Crystal; Symmetry; Functional; Shortest distance from Se to its first shell of neighbours [Å]; Longest distance from Se to its first shell of neighbours [Å]
In3GaSe3S; Cm; r2SCAN+D3(BJ); 2.455; 2.653
Cu2CdSnSeTe3; Cm; r²SCAN; 2.434; 2.685
Zn4SeS2Te; Cm; HSE; 2.442; 2.519
Sn3S4Se2; C2/m; r2SCAN+D3(BJ); 2.678; 2.698
elemental selenium (Se); C2/m; r2SCAN+D3(BJ); 2.157; 2.160
Sr3CaSe8; P2; HSE; 2.409; 2.415
YHOSe; P21/m; HSE; 2.801; 2.935
Hg2Zn2Se3Te; Cm; r²SCAN; 2.434; 2.676
Mg3ZnSeTe3; Cm; HSE; 2.525; 2.640